First-principles data

With r2SCAN+U, we obtain for Eu2Cu(SO4)2(OH)4 (P21/c) an average partial charge on europium by Bader partitioning of 2.20 e, an average partial charge on copper by Bader partitioning of 1.26 e, an average partial charge on hydrogen by Bader partitioning of 0.60 e, an average partial charge on sulfur by Bader partitioning of 4.08 e and an average partial charge on oxygen by Bader partitioning of -1.35 e. With r²SCAN, we obtain for monoclinic NiPt2Cu2 (C2/m, no. 12) an average partial charge on nickel by Bader partitioning of 0.36 e, an average partial charge on platinum by Bader partitioning of -0.48 e and an average partial charge on copper by Bader partitioning of 0.30 e. With r²SCAN, we obtain for tetragonal Y2HfAg (P4/mmm, no. 123) an average partial charge on yttrium by Bader partitioning of 1.25 e, an average partial charge on hafnium by Bader partitioning of -1.15 e and an average partial charge on silver by Bader partitioning of -1.35 e. Calculations on monoclinic Ca2ScVO6 (P21/c, no. 14) with r²SCAN yield an average partial charge on calcium by Bader partitioning of 1.60 e, an average partial charge on scandium by Bader partitioning of 2.07 e, an average partial charge on vanadium by Bader partitioning of 2.40 e and an average partial charge on oxygen by Bader partitioning of -1.28 e. Calculations on triclinic C13H21Cl2Ir (P-1, no. 2) with r2SCAN+rVV10 yield an average partial charge on iridium by Bader partitioning of 0.82 e, an average partial charge on carbon by Bader partitioning of -0.03 e, an average partial charge on hydrogen by Bader partitioning of 0.03 e and an average partial charge on chlorine by Bader partitioning of -0.55 e. Calculations on hexagonal Nb4GeC2P (P-6m2, no. 187) with r²SCAN yield an average partial charge on niobium by Bader partitioning of 1.48 e, an average partial charge on germanium by Bader partitioning of -0.93 e, an average partial charge on carbon by Bader partitioning of -1.85 e and an average partial charge on phosphorus by Bader partitioning of -1.27 e. Calculations on Rh2MnSi (Fm-3m) with r²SCAN yield an average partial charge on rhodium by Bader partitioning of -0.72 e, an average partial charge on manganese by Bader partitioning of 0.89 e and an average partial charge on silicon by Bader partitioning of 0.54 e. With r2SCAN+rVV10, we obtain for orthorhombic Ba5Cd2Sb5F (Cmcm, no. 63) an average partial charge on barium by Bader partitioning of 1.34 e, an average partial charge on cadmium by Bader partitioning of 0.15 e, an average partial charge on antimony by Bader partitioning of -1.22 e and an average partial charge on fluorine by Bader partitioning of -0.88 e.